DFT results

formula  case  functional  remark  shortest bond from adsorbate H to surface Mo [Å]  H-H bond length within the adsorbate [Å]
H2 adsorbed on Mo(110) with an H precoverage of 8.0 nm⁻²  1.12 nm² cell  rev-vdW-DF2  it may split as it lands  1.90  0.87